Calculated properties

With GGA-PBEsol, we obtain for AlB2-type CrB₂ [#191] (-0.5% strain applied along the [0001] axis) a magnetic moment of 0.00 μB per atom.

With rigid-ion Morse (force field), we obtain for tetragonal Sn₂GeSiO₈ [#82] (remark: without LO-TO splitting) a maximum zone-center phonon frequency (no LO-TO splitting) of 884 1/cm.